Simulation summary

GGA-PBEsol gives Co4Rh (I4/m) (+2% biaxial strain in the (001) plane, other dimensions held) a net magnetization of 1.53 μ_B/atom. GGA-PBEsol predicts that LaZnGa3 (I4mm) has a density of states within about 0.2 eV of the Fermi energy of 0.252 states/eV per atom, a Voigt–Reuss–Hill shear modulus of 38.03 GPa, an E<sub>VRH</sub> of 98.32 GPa, a C<sub>11</sub> of 111.9 GPa, a C<sub>12</sub> of 51.72 GPa and a C<sub>13</sub> of 67.34 GPa.